First-principles data

rev-vdW-DF2 run on Sn4STe7 in Pm finished: D_calc = 5.999 g/cc, ⟨d_NN⟩ = 2.839 Å, unit-cell parameter a = 7.127 Å, b lattice parameter = 4.282 Å, unit-cell edge length c = 12.71 Å, β (conventional cell) = 92.01 deg